Computed values

With optB88-vdW, we obtain for C<sub>4</sub>Hf<sub>2</sub>SiTi (P3m1) a hole mass (harmonic mean over directions) of 3.138 m_e. Calculations on CdCu<sub>2</sub>GeS<sub>3</sub>Se (Cm) with r2SCAN+rVV10 yield a hole mass (harmonic mean over directions) of 0.304 m_e.